Computed values

According to LDA, Sc substituting for Bi in MgBi2O6 in P42/mnm (1 in 8) has a net spin magnetic moment per cell of 0.000 Bohr magnetons and a maximum local spin moment of 0.000 Bohr magnetons.